NbW3Mo6 in Amm2 by optB86b-vdW (remark: doubtful: it includes the strain energy of another functional's geometry) → energy of mixing from W2Mo3 and Nb2Mo3 in the I4/mmm structure -10.47 meV/atom